Computed values

SmOs2Si2 in I4/mmm
functional: DFT (r2SCAN)
bulk modulus B: 166 GPa

tetragonal Ti$_{3}$Zn$_{2}$ in I4/mmm, no. 139
functional: DFT (r2SCAN)
L* (CIELAB colour): 79
color coordinate a*: 0.00
colour coordinate b*: 5
C*$_{ab}$: 5

tetragonal Sr$_{2}$ZrRh$_{4}$Sb$_{3}$ in P-4m2, no. 115
functional: DFT (r2SCAN)
density of states at the Fermi energy: 0.52 per eV per atom

orthorhombic CsKSnO$_{3}$ in Cmcm, no. 63
functional: DFT (r2SCAN)
mean atomic volume: 20 Å³/atom

tetragonal K$_{2}$BaTa$_{2}$O$_{7}$ in I4/mmm, no. 139
functional: DFT (r2SCAN)
average electron effective mass: 0.48 m_0

cubic La$_{3}$InB in Pm-3m, no. 221
functional: DFT (r2SCAN)
R at λ = 450 nm: 51 %
R at λ = 550 nm: 52 %
R at λ = 633 nm: 55 %
R at λ = 650 nm: 54 %

rhombohedral Ag$_{4}$Sb$_{3}$Se$_{8}$ in R-3m, no. 166
functional: r²SCAN+rVV10
ΔH$_{f}$: -0.1 eV atom⁻¹

Y2NiSb2 in P63/mmc
functional: DFT (r2SCAN)
bulk resistivity times mean free path along the axis where the product is largest: 89.0 ×10⁻¹⁶ Ω m²

tetragonal Zr$_{2}$AlSb$_{3}$ in P-4m2, no. 115
functional: DFT (r2SCAN)
R at λ = 450 nm: 48 %
R at λ = 550 nm: 46 %
R at λ = 633 nm: 42 %
R at λ = 650 nm: 42 %

AgCsTeF6 in P1
functional: hybrid DFT (HSE06)
theoretical energy gap: 5.1 eV

rhombohedral Y$_{4}$MgIn$_{2}$ in R-3m, no. 166
functional: DFT (r2SCAN)
density of states at the Fermi energy: 0.48 per eV per atom

LiNpTi2O8 in C2/m
functional: hybrid DFT (HSE06)
theoretical direct band gap: 2.60 eV
theoretical energy gap including spin-orbit interaction: 2.23 eV
theoretical smallest direct gap including spin–orbit coupling (SOC): 2.26 eV

monoclinic Rb$_{4}$OCl in C2/c, no. 15
functional: r²SCAN+rVV10
mean atomic volume: 43 Å³/atom

tetragonal Ba$_{2}$MgAu$_{4}$Ga$_{3}$ in P-4m2, no. 115
functional: DFT (r2SCAN)
number of electrons in occupied 5p states per Ba atom: 6.0
centroid of the occupied Ba 5p PDOS (E$_{F}$ = 0): -13.66 eV
number of electrons in occupied 5d states per Au atom: 9.7
centroid of the occupied Au 5d PDOS (E$_{F}$ = 0): -4.88 eV
number of electrons in occupied 4s states per Ga atom: 1.6
centroid of the occupied Ga 4s PDOS (E$_{F}$ = 0): -6.11 eV

tetragonal Ba$_{2}$MgRh$_{4}$Sn$_{3}$ in P-4m2, no. 115
functional: DFT (r2SCAN)
interband ε$_{2}$ at 3 eV: 8.2
interband ε$_{2}$ at 5 eV: 3.9

monoclinic Mg$_{2}$Ni$_{2}$In in C2/c, no. 15
functional: DFT (r2SCAN)
ΔH$_{f}$: -0.1 eV atom⁻¹